Computed values

r2SCAN+rVV10 gives the reaction O-SiMe2(NMe2)* + N2O → O-SiMe(NMe2)(OMe)* + N2 (oxidant's insertion; following O-H* + SiMe2(NMe2)2 → O-SiMe2(NMe2)* + HNMe2; the grafted Si is bonded to one O of the surface) on hydroxylated α-cristobalite SiO2(101) with 4.9 single silanols per nm² (surface cell area 1.63 nm²) a product-state bond length of the newly formed Si–O bond of 1.63 angstrom and a product-state bond length of the newly formed C–O bond of 1.42 angstrom.